Relaxed structures from a DFT study of the step O-H* + SiH3(NSi2H6) → O-SiH3* + disilazane on hydroxylated monoclinic HfO2(-111), with 2.3 terminal OH and 2.3 bridging OH per nm²

They can include metastable forms, forms that only their symmetry keeps from distorting, and reference structures, such as a clean host or a free molecule. Many lattices were held, and may come from another functional. Learned potentials proposed many of the starting structures, and made any amorphous part.

A slab (14 H, 36 Hf, 78 O and 1 Si atoms), relaxed in rev-vdW-DF2 with the first 45 atoms held:
129
Lattice="11.8704 0 0 -4.9449 11.0328 0 0 0 22" pbc="T T F"
H 5.751 0.775 4.754
H 0.148 4.439 4.75
H 6.411 8.122 4.751
O 6.536 0.742 5.306
O 0.933 4.409 5.303
O 7.196 8.091 5.304
H 7.313 2.317 5.539
H 1.708 5.995 5.537
H -3.897 9.674 5.537
O 7.827 3.063 5.944
O 2.221 6.74 5.943
O -3.384 10.418 5.944
O 10.59 0.437 6.467
O 4.985 4.115 6.467
O -0.62 7.793 6.467
O 4.18 0.523 6.641
O -1.425 4.201 6.641
O 4.84 7.878 6.641
Hf 9.5 2.307 7.013
Hf 3.895 5.984 7.013
Hf -1.71 9.662 7.013
O 1.743 1.992 7.059
O 8.008 5.67 7.058
O 2.403 9.348 7.057
Hf 6.26 0.164 7.235
Hf 3.756 2.563 7.218
Hf 0.655 3.841 7.234
Hf -1.849 6.241 7.217
Hf 6.92 7.519 7.234
Hf 4.416 9.918 7.217
O 8.253 0.694 7.278
O 2.648 4.372 7.278
O -2.957 8.05 7.277
Hf 0.508 0.409 7.537
Hf 6.774 4.087 7.537
Hf 1.168 7.764 7.537
O 5.817 2.116 7.938
O 0.213 5.793 7.937
O 6.478 9.47 7.937
O -0.556 2.245 8.128
O 5.71 5.923 8.128
O 0.104 9.6 8.128
O 8.502 3.201 8.478
O 2.897 6.879 8.478
O -2.708 10.556 8.478
O 3.695 2.764 9.195
O -1.913 6.45 9.2
O 4.358 10.122 9.199
O 6.612 0.145 9.549
O 1.01 3.827 9.544
O 7.285 7.509 9.558
O 0.209 0.29 9.707
O 6.475 3.978 9.702
O 0.864 7.656 9.708
Hf 5.493 1.978 10.053
Hf -0.118 5.657 10.06
Hf 6.151 9.331 10.054
Hf -0.265 2.276 10.31
Hf 6.002 5.963 10.314
O 4.218 0.415 10.391
O 9.626 1.667 10.44
O -1.385 4.081 10.372
O 4.023 5.364 10.441
O 4.882 7.768 10.374
Hf 0.393 9.637 10.351
Hf 8.507 3.48 10.517
Hf 2.896 7.173 10.518
O -1.589 9.032 10.463
Hf -2.698 10.844 10.519
Hf 8.353 0.108 10.765
Hf 2.754 3.801 10.75
Hf -2.835 7.454 10.791
O 1.775 1.793 11.13
O 8.031 5.468 11.143
O 2.429 9.152 11.138
O 7.226 1.937 11.28
O 1.627 5.63 11.279
O -3.98 9.297 11.306
O 4.562 3.019 11.612
O -1.064 6.638 11.637
O 5.205 10.33 11.638
O -0.285 2.523 12.35
O 5.987 6.245 12.366
O 0.375 9.903 12.386
O 8.804 3.485 12.678
O 3.205 7.198 12.698
O -2.4 10.885 12.741
O 2.433 3.68 12.847
O -3.156 7.329 12.925
O 3.084 11.021 12.879
Hf 1.471 1.697 13.292
Hf 7.744 5.346 13.288
Hf 2.088 9.035 13.304
O 5.604 1.439 13.544
O 0.011 5.015 13.536
Hf 7.595 1.934 13.606
Hf 4.498 3.255 13.581
Hf 1.999 5.601 13.606
O 6.263 8.762 13.623
Hf -3.672 9.319 13.558
Hf 5.12 10.568 13.61
Hf -1.093 6.762 13.657
O 0.215 0.112 13.766
Hf -1.267 3.413 13.849
O 6.515 3.793 13.799
Hf 4.988 7.143 13.848
O 0.911 7.413 13.823
Hf -0.604 10.939 13.912
O -1.397 8.879 14.12
O 9.658 1.551 14.235
O 4.066 5.268 14.231
O 3.265 1.755 14.344
O 9.515 5.216 14.361
O 3.909 9.006 14.374
O 0.429 2.69 14.901
O 6.702 6.382 14.915
O 1.11 10.084 14.895
H 0.95 3.458 15.308
H 1.627 10.82 15.344
H 7.25 7.061 15.374
O 1.706 4.961 15.529
O -3.485 8.874 15.542
O 7.302 1.368 15.55
H -1.499 7.251 15.735
H -1.505 10.51 15.68
Si -1.849 8.826 15.794
H 8.085 1.351 16.126
H 2.483 4.927 16.112
H -1.35 8.937 17.198

A slab (14 H, 36 Hf, 78 O and 1 Si atoms), relaxed in PBEsol with the first 45 atoms held:
129
Lattice="11.8704 0 0 -4.9449 11.0328 0 0 0 22" pbc="T T F"
H 5.751 0.775 4.754
H 0.148 4.439 4.75
H 6.411 8.122 4.751
O 6.536 0.742 5.306
O 0.933 4.409 5.303
O 7.196 8.091 5.304
H 7.313 2.317 5.539
H 1.708 5.995 5.537
H -3.897 9.674 5.537
O 7.827 3.063 5.944
O 2.221 6.74 5.943
O -3.384 10.418 5.944
O 10.59 0.437 6.467
O 4.985 4.115 6.467
O -0.62 7.793 6.467
O 4.18 0.523 6.641
O -1.425 4.201 6.641
O 4.84 7.878 6.641
Hf 9.5 2.307 7.013
Hf 3.895 5.984 7.013
Hf -1.71 9.662 7.013
O 1.743 1.992 7.059
O 8.008 5.67 7.058
O 2.403 9.348 7.057
Hf 6.26 0.164 7.235
Hf 3.756 2.563 7.218
Hf 0.655 3.841 7.234
Hf -1.849 6.241 7.217
Hf 6.92 7.519 7.234
Hf 4.416 9.918 7.217
O 8.253 0.694 7.278
O 2.648 4.372 7.278
O -2.957 8.05 7.277
Hf 0.508 0.409 7.537
Hf 6.774 4.087 7.537
Hf 1.168 7.764 7.537
O 5.817 2.116 7.938
O 0.213 5.793 7.937
O 6.478 9.47 7.937
O -0.556 2.245 8.128
O 5.71 5.923 8.128
O 0.104 9.6 8.128
O 8.502 3.201 8.478
O 2.897 6.879 8.478
O -2.708 10.556 8.478
O 3.701 2.769 9.181
O -1.907 6.456 9.187
O 4.363 10.126 9.185
O 6.609 0.15 9.536
O 1.007 3.831 9.531
O 7.282 7.511 9.546
O 0.212 0.294 9.69
O 6.479 3.982 9.685
O 0.868 7.661 9.691
Hf 5.492 1.976 10.034
Hf -0.12 5.656 10.041
Hf 6.151 9.329 10.034
Hf -0.263 2.281 10.286
O -1.385 4.083 10.342
Hf 6.003 5.968 10.291
O 4.882 7.77 10.345
Hf 0.394 9.642 10.326
O 4.217 0.418 10.362
O 9.629 1.676 10.433
O 4.025 5.373 10.433
Hf 8.509 3.488 10.501
Hf 2.897 7.181 10.503
O -1.587 9.041 10.455
Hf -2.697 10.851 10.504
Hf 8.356 0.117 10.737
Hf 2.758 3.812 10.722
Hf -2.832 7.466 10.766
O 1.772 1.799 11.102
O 8.028 5.475 11.116
O 2.424 9.158 11.112
O 7.231 1.944 11.249
O 1.63 5.636 11.249
O -3.977 9.303 11.272
O 4.56 3.023 11.574
O -1.07 6.641 11.599
O 5.2 10.331 11.599
O -0.276 2.547 12.312
O 5.994 6.267 12.329
O 0.382 9.926 12.346
O 8.802 3.497 12.645
O 3.202 7.208 12.664
O -2.405 10.894 12.709
O 8.036 0.002 12.831
O 2.442 3.691 12.8
O -3.152 7.345 12.883
Hf 7.745 5.359 13.246
Hf 1.469 1.71 13.252
Hf 2.083 9.05 13.266
O 5.607 1.465 13.513
Hf 7.599 1.947 13.541
Hf 4.5 3.268 13.532
O 0.016 5.034 13.501
Hf 2.003 5.613 13.543
Hf -3.676 9.336 13.506
Hf -1.09 6.769 13.61
O 6.263 8.783 13.592
Hf 5.117 10.581 13.558
O 0.211 0.125 13.706
Hf -1.257 3.426 13.8
O 6.518 3.806 13.751
Hf 4.991 7.159 13.795
O 0.917 7.42 13.779
Hf -0.596 10.957 13.857
O -1.379 8.889 14.056
O 9.66 1.567 14.176
O 4.067 5.286 14.176
O 3.271 1.769 14.276
O 9.523 5.229 14.294
O 3.912 9.022 14.303
O 0.437 2.717 14.833
O 1.115 10.121 14.829
O 6.706 6.407 14.85
H 0.972 3.514 15.213
H 1.645 10.892 15.243
H 7.258 7.107 15.279
O 1.718 4.903 15.443
O 7.317 1.309 15.463
O -3.482 8.874 15.475
H -1.531 10.528 15.6
H -1.526 7.248 15.66
Si -1.847 8.835 15.707
H 8.124 1.26 16.002
H 2.515 4.838 15.995
H -1.322 8.946 17.105
